Calculated properties

Task: estimate the DFT (r2SCAN) result for YSc2AlO6 (R3).
Answer: cell parameter a 5.304 angstrom and c-axis lattice parameter 14.15 angstrom

Q: What does DFT (r2SCAN) give for Ge substituting for Si in Ba3SiO5 (I4/mcm) (1 in 8)?
A: The cell parameter a is 7.302 angstrom, the c-axis lattice parameter is 11.32 angstrom, the avg. dopant–NN distance (4 neighbors) is 1.756 angstrom and the change in average atomic volume is 0.490 %.

Task: estimate the DFT (r2SCAN) result for orthorhombic Ni2CuAl (Pmmm, No. 47).
Answer: cell parameter a 2.701 angstrom, lattice constant b 3.160 angstrom, c-axis lattice parameter 5.282 angstrom, mass density 7.659 g/cc, average nearest-neighbor distance 2.462 angstrom and shortest interatomic contact 2.462 angstrom

Task: estimate the DFT-PBEsol result for cubic WMnRu2 (Fm-3m, No. 225).
Answer: cell parameter a 6.069 angstrom